First-principles data

PET-MAD-S 1.6 (machine-learned potential) run on ZrN (P63/mmc), (10-10) surface, 13.8 Å film finished: γ_surf = 2.27 J/m2
MACE-MPA-0+D3(BJ) (machine-learned potential) run on W2MoS4Se2 (Cm) finished: bulk modulus B = 72 GPa
RPBE run on bcc iron, (001) surface, 8.5 Å thick layer finished: net magnetic moment μ = 2.70 Bohr magnetons per atom
LDA run on hcp Hf (P63/mmc) (remark: doubtful) finished: mean Fermi speed = 3.421 10⁵ m/s